Computed values

We ran PBE on MgZn₂O₃ [No. 8] (under uniaxial strain of +1% in the [010] direction) and found that its mean atomic volume is 12.4 Å3/atom.
We ran PBE on MnO [R-3m] (-2% biaxial strain in the (0001) plane) (remark: doubtful: differences from other cells or methods may come from unequal k-meshes, smearings or other settings) and found that its max. atomic spin moment ms is 4.039 μB. Measurements on unstrained MnO (NaCl type, rhombohedrally distorted, R-3m) find an ordered moment of 4.7 μB (for Mn).
We ran PBE0 on rock-salt YN [Fm-3m] (+1.6% biaxial strain in the (001) plane) and found that its calculated bandgap is 1.77 eV. Experiment gives unstrained YN (Fm-3m) a band gap of 1.5 eV.
We ran PBEsol on SrSnO₃ [No. 74] ((001)-plane biaxial strain: -3%) (remark: without LO-TO splitting) and found that its top zone-centre optical mode is 770 1/cm.
When ordered Ga₂S₁.₅Te₁.₅ [No. 12] is calculated with rVV10, the mean atomic volume is 24.9 Å3/atom.
When SnSiO4 [P2] is calculated with PBE, the mean atomic volume is 15.5 Å3/atom.
When CaHf2O5 [Cmcm] (+0.75% biaxial strain in the (001) plane) is calculated with r2SCAN, the strain energy is 1.410 meV atom⁻¹ and the mean in-plane stress σ∥ (positive = tensile) is 2.299 GPa.
We ran HSE06@PBE on PbCd₆HgSe₈ [No. 6] and found that its calculated Eg (direct) is 1.534 eV.
We ran MACE-MPA-0 (machine-learned potential) on Pb₃S₂Se [No. 164] (remark: without LO-TO splitting) and found that its top zone-centre optical mode is 258 1/cm.
We ran EAM (force field) on Fe₃Ni₅Pt₈ [No. 38] and found that its lowest optical phonon frequency at Γ (imaginary shown as negative) is 47.40 1/cm.
When a 2D sheet of ordered GaSe₀.₅S₀.₅ is calculated with PBE, the valence band maximum below the vacuum level is 5.48 eV.
When rhombohedral KIO₃ [No. 160] (optimized starting from the rhombohedral R3 phase) is calculated with r2SCAN, the mass density is 4.028 g/cc and the a is 6.233 angstrom. Experimentally, KIO3 (triclinic, P1) has a density of 3.89 g/cm³.
When RuPtNi₂Si₄ [No. 6] is calculated with SevenNet-l3i5 (machine-learned potential), the mean atomic volume is 13.4 Å3/atom.
We ran PBE on Ni₃Cd₂Si₃P₆ [No. 217] and found that its magnetic moment per atom is 0.00 μ_B/atom.
We ran LDA on a 2D sheet of MgO and found that its valence band maximum below the vacuum level is 5.28 eV.
We ran PBEsol on Li₂MnFeO₄ [No. 119] and found that its magnetic moment per atom is 1.00 μ_B/atom.